[DFT-PBEsol] EuCo2As2 (I4/mmm), (101) surface, 11.1 Å film: maximum spin magnetic moment on a single atom = 6.520 μ_B